Simulation summary

Calculations on an O atom (bonded to 3 In and 1 Zn; to 3 In without the defect; 3.54 Å from the defect) at interstitial H (charge -1; as a hydroxyl; nearest metals Ga at 2.4 Å, In at 2.6 Å, In at 2.7 Å, Ga at 2.7 Å and Ga at 2.9 Å) in a-InGaZnO4 (low density, 5.53 g/cc) with r²SCAN (remark: such values missed their lab check; a learned potential made the glass; metals trap two of the electrons, and in HSE06 such forms are almost never as stable as charge +1) yield a quadrupole coupling C_Q of ¹⁷O of 3.29 MHz and a field-gradient asymmetry η of 0.46.
With r2SCAN+rVV10 on r2SCAN geometries, we obtain for an added lanthanum atom in amorphous SiO2 with OH/Si = 1/6 (defect charge 0, energetically preferred site of each cell, arithmetic mean over cells) (remark: not checked against measurements; the glass is a bond-switching model) a solution energy (against bulk La) of -1.95 eV and a solution energy (against a free La atom) of -6.16 eV.
Calculations on the reaction Ni(iPr-dad)2(g) + 2/3 Si3H8(g) → NiSi2(s) + iPr-dad(g) + CH3CHCH2(g) + CH2CCH2(g) + 2 HCN(g) + 14/3 H2(g) (iPr-dad: 1,4-diisopropyl-1,4-diazabutadiene) with r2SCAN+rVV10//rev-vdW-DF2 (remark: this method missed its lab check, putting depositions too far uphill) yield an electronic reaction energy of 5.50 eV, a reaction free energy with each gas at 1 bar (200 °C) of -1.02 eV, a reaction free energy with each gas at 1 bar (300 °C) of -2.18 eV and a reaction free energy with each gas at 1 bar (400 °C) of -3.35 eV.
Calculations on conversion of the ring species cyclo[CH(CH2CH3)CH2CH2CH2CH2]* to cyclo[C(CH2CH3)CH2CH2CH2CH2]* with release of H* onto Co(0001) with harmonic transition-state theory on RPBE//rev-vdW-DF2 (remark: the reactant is unbound in this method, so this means little) yield a log10 of the forward rate constant in s⁻¹ (200 °C) of -3.9, a log10 of the forward rate constant in s⁻¹ (300 °C) of -1.2 and a log10 of the forward rate constant in s⁻¹ (400 °C) of 0.8.
Calculations on the gas-phase ligand exchange Cu(acac)2 + SiH3N(CH3)2 → Cu(N(CH3)2)(acac) + SiH3OC(CH3)(CHC(CH3)(O)) (acac: acetylacetonate) with PW6B95-D3(BJ)//ωB97X-D3(BJ) (remark: not checked against measurements) yield a reaction enthalpy at 298 K of 90.2 kJ/mol.
With LDA, we obtain for rock-salt MgO with 3 Be for Mg in 16 formula units (lowest arrangement found, stress-free, space group Cm, pseudocubic axes a ≤ b ≤ c, single domain at 0 K and fixed strain) (remark: the same calculation in r2SCAN+rVV10 missed its lab check; r2SCAN+rVV10 misses the rise in permittivity seen in real (Be,Mg)O films) a mean static permittivity of 9.17, a static permittivity along a of 9.19, a static permittivity along b of 9.16 and a static permittivity along c of 9.16.
With rev-vdW-DF2, we obtain for CH3CHCH2/Ru(0001) (remark: this method missed its lab check on binding energies) a harmonic free energy of adsorption at 10 Pa (200 °C) of -0.19 eV, a harmonic free energy of adsorption at 10 Pa (300 °C) of 0.08 eV and a harmonic free energy of adsorption at 10 Pa (400 °C) of 0.34 eV.
With r2SCAN+rVV10, we obtain for octafluorocyclobutane adsorbed on bare Si0.5Ge0.5(100), with buckled dimers (p(2×2)) (non-dissociative adsorption, θ = 0.82 nm⁻²) (remark: this method missed its lab check; one random arrangement of the alloy) an adsorption energy (negative if bound) of -0.42 eV.
Calculations on a Zn atom (bonded to 4 O; 3.60 Å from the defect) at an O vacancy holding one H (charge -1; as H on metal; the missing O was bonded to 2 Ga and 1 Zn; nearest metals Ga at 1.7 Å, Zn at 1.8 Å, Ga at 2.5 Å, Zn at 3.1 Å and Zn at 3.3 Å) in amorphous gallium zinc oxide with an atomic Ga:Zn ratio of 1:5 with LAK on r2SCAN geometries (remark: such values missed their lab check; a learned potential made the glass; metals trap two of the electrons, and in HSE06 such forms are almost never as stable as charge +1) yield a quadrupole coupling C_Q of ⁶⁷Zn of -20.9 MHz.
Calculations on rhenium incorporated on the zirconium sublattice (Re_Zr) in t-zirconia with HSE06 (remark: spin-orbit coupling matters here, and is left out; less sure for a partly filled d or f shell; the host's gap may be too narrow) yield a transition level above valence band (+3/+2) of 2.26 eV, a transition level below conduction band (+3/+2) of 3.47 eV, a transition level above valence band (+2/+1) of 2.83 eV, a transition level below conduction band (+2/+1) of 2.91 eV, a transition level above valence band (+1/0) of 3.89 eV and a transition level below conduction band (+1/0) of 1.85 eV.
Calculations on the Cr + Ba system (two neutral atoms in free space) (lowest-lying state found, central collision (b = 0), energy in the centre-of-mass frame) with scalar-relativistic CCSD(T) (remark: not checked against measurements; less sure, as one determinant describes the pair poorly) yield a distance of closest approach (at 3 eV) of 1.987 Å and a distance of closest approach (at 10 eV) of 1.675 Å.
Calculations on the gas-phase dissociative electron attachment e⁻ + InMe(OH)2 → InMe(OH) + OH⁻ with ωB97M-V//ωB97X-D3(BJ) (remark: not checked against measurements) yield a thermochemical threshold energy at 0 K of 2.04 eV.
With scalar-relativistic r2SCAN, we obtain for the Be + Hf system (two neutral atoms in free space) (μ < 0 if Hf is δ−, lowest-energy electronic solution found) a dipole moment (1 Å apart) of 3.33 D, a dipole moment (1.1 Å apart) of 3.34 D, a dipole moment (1.2 Å apart) of 3.18 D, a dipole moment (1.3 Å apart) of 2.92 D, a dipole moment (1.4 Å apart) of 2.66 D and a dipole moment (1.5 Å apart) of 2.53 D.
Calculations on an O atom (bonded to 1 Ga at 1.88 Å, 2 Zn at 1.95 to 2.05 Å and 1 In at 2.31 Å; 5.3 Å from the defect's centre; 6.9 Å into the amorphous In3GaZn2O8 from the interface) at an O vacancy with added 2 F (charge 0; 6.6 Å into the amorphous In3GaZn2O8 from the interface) in a stack of non-crystalline Al2O3 layer over a non-crystalline In3GaZn2O8 underlayer with HSE06 ΔSCF (remark: atoms' shifts narrowly missed their lab check; one small model of the interface; includes a wider rearrangement of the stack) yield a core-level O 1s binding-energy shift (relative to the same atom without the defect) of 0.71 eV.
Calculations on the reaction O-ZnEt* + N2O → O-Zn(OEt)* + N2 (oxidant's insertion; following O-H* + ZnEt2 → O-ZnEt* + C2H6; the grafted Zn is bonded to one O and one OH of the surface) on hydroxylated ZnO (wurtzite) (0001), 5.6 bridging OH/nm^2 (1.08 nm² surface cell) with rev-vdW-DF2//r2SCAN+rVV10 (remark: not checked against measurements; a structure isn't fully relaxed; the polar slab has an unscreened field) yield an activation barrier (from the adsorbed state) of 1.47 eV, a transition-state energy (relative to the separated reactants) of 1.25 eV, a reverse barrier (from the adsorbed products) of 3.88 eV and an overall barrier (largest rise from any state to a later one, desorption included) of 1.47 eV.
Calculations on the reaction Al(CH3)2Cl* + CoCl2* → Al(CH3)2Cl2* + CoCl* on Al/Co-terminated CoAl(110) with harmonic transition-state theory on rev-vdW-DF2 (remark: this method missed its lab check on barriers; close to its periodic image, so may depend on the cell's size; only an estimate, as no saddle converged) yield a log10 of the forward rate constant in s⁻¹ (200 °C, per site at unit coverages) of 9.6, a log10 of the forward rate constant in s⁻¹ (300 °C, per site at unit coverages) of 10.0 and a log10 of the forward rate constant in s⁻¹ (400 °C, per site at unit coverages) of 10.4.
Calculations on gaseous Hf(MeCp)2 (name: bis(methylcyclopentadienyl)hafnium) with ωB97M-V//ωB97X-D3(BJ) (remark: not checked against measurements; more diffuse functions might bind the anion more) yield an anion vertical detachment energy of 0.06 eV.
With r²SCAN, we obtain for an O atom (bonded to 3 In; 2.28 Å from the defect) at interstitial H (charge -1; as H on metal; nearest metals Zn at 1.7 Å, Zn at 1.7 Å, In at 2.7 Å, In at 3.0 Å and Zn at 3.0 Å) in amorphous indium zinc oxide with an atomic In:Zn ratio of 1:5 (remark: such values missed their lab check; a learned potential made the glass; usually not the lowest form at this charge) a quadrupole coupling C_Q of ¹⁷O of 4.39 MHz and a field-gradient asymmetry η of 0.39.
Calculations on the ligand transfer F* + TiCl4 → Cl* + TiFCl3, which hands Cl to the added Hf atom (originally bonded to 6 F) on HfF4 (100) with one HfF4 unit added (1.52 nm² surface cell) with rev-vdW-DF2//r2SCAN+rVV10 (remark: r2SCAN+rVV10 missed its lab check on barriers; a higher saddle may lie on the way) yield an activation barrier (from the adsorbed state) of 0.10 eV, a transition-state energy (relative to the separated reactants) of -0.62 eV, a reverse barrier (from the adsorbed products) of 0.08 eV and an overall barrier (largest rise from any state to a later one, desorption included) of 0.79 eV.
Calculations on an In atom (neighbours O at 2.11, 2.12, 2.15, 2.21, 2.25 and 2.39 Å; nearest metal Zn at 2.93 Å; 5.15 Å from the defect) at an O vacancy (charge +1; the missing O was bonded to 1 In, 1 Ga and 2 Zn; nearest metals Ga at 1.8 Å, Zn at 2.2 Å, Zn at 2.3 Å, In at 2.5 Å and Zn at 3.5 Å) in amorphous InGaZnO_x (In/Ga/Zn molar ratio 2/1/3) with HSE06 on r2SCAN geometries (remark: not checked against measurements; a learned potential made the glass; this method's Ga and In couplings were 30 to 70% too small in two measured radicals; the isotropic part lacks core polarization; this form is never the stable one in HSE06) yield an isotropic ¹¹⁵In hyperfine coupling of 40.1 MHz, a principal ¹¹⁵In hyperfine value (smallest in size) of 37.8 MHz, a principal ¹¹⁵In hyperfine value (middle in size) of 38.4 MHz and a principal ¹¹⁵In hyperfine value (largest in size) of 44.2 MHz.
Calculations on the aqueous oxidation of the Si-As bond of SiH2(OH)-AsH2 (a cluster model of arsenic-doped silicon) by H2O2 (stepwise oxidative pathway, 1 M etchant, 3 added explicit waters) with DLPNO-CCSD(T)/CBS//B3LYP-D4 plus ωB97M-V/SMD solvation (remark: this method missed its lab check) yield a Gibbs energy of the reactant complex relative to the separated reactants (25 °C) of 28.4 kJ/mol, a Gibbs energy of the intermediate relative to the separated reactants (adduct, 25 °C) of 78.3 kJ/mol, a Gibbs energy of the second transition state relative to the separated reactants (As-O forms, Si-As breaks, O-O breaks and 2 H transfers, 25 °C) of 104.3 kJ/mol and a Gibbs energy of the product complex relative to the separated reactants (25 °C) of -371.9 kJ/mol.
Calculations on interstitial N at the Σ3 (111)[1-10] symmetric tilt grain boundary in CsCl-type RhAl (most stable site, one solute atom per 0.61 nm²) with r²SCAN yield a shortest N-Al distance from the solute of 1.85 Å, a shortest N-Rh distance from the solute of 2.22 Å and a Voronoi volume of the N solute of 9.8 Å³.
With vdW-DF2, we obtain for W(NtBu)2(NMe2)2 adsorbed on bare NiSi(010), in the setting Pnma, whose b is the shortest axis (non-dissociative adsorption, θ = 0.44 nm⁻²) (remark: partly dissociated, with a bond stretched by over 18%; the thin slab distorts; the surface is metastable, as it has a lower form) a shortest bond from adsorbate W to surface Ni of 2.59 Å.
With RPBE-D3//r2SCAN+rVV10, we obtain for HfCp(NMe2)3 adsorbed on hydroxylated bixbyite Y2O3(111), with 3.1 bridging OH per nm² (coverage 0.52 per nm², intact) (remark: not checked against measurements; a bond of the surface opens) an adsorption energy (negative if bound) of -0.99 eV.